Simulation summary

[r2SCAN meta-GGA] Si (space group Ia3̄, no. 206), (110) facet, 4.7 Å film, hydrogen-capped: distance between the film's outermost nuclei other than H = 4.559 Å, shortest distance between two atoms other than H = 2.306 Å
[DFT (PBE)] diamond-cubic Ge (space group Fd3̄m, no. 227), (311) facet, 5.2 Å film, hydrogen-capped: distance between the film's outermost nuclei other than H = 3.812 Å, shortest distance between two atoms other than H = 2.462 Å